Simulation summary

| Compound | Space group | Theory | Result | observed |
|---|---|---|---|---|
| CsBi4Te6 | C2/m | GGA-PBEsol | theoretical band gap 0.31 eV | band gap = 0.08 eV (approximate) |
| α-Sr | - | GGA-PBEsol | net moment 0.00 μB per atom | - |